Task: estimate the a learned potential, Reuss's bound at 300 K, on a structure that the potential relaxed and DFT didn't result for DyRhBi [Pnma, no. 62].
Answer: Reuss bulk modulus at 300 K from a machine-learning interatomic potential 101.2 GPa

Q: What does a learned potential, Reuss's bound at 300 K, on a structure that the potential relaxed and DFT didn't give for LuPdAs [Pnma, no. 62]?
A: The Reuss bulk modulus at 300 K from a machine-learning interatomic potential is 120 GPa.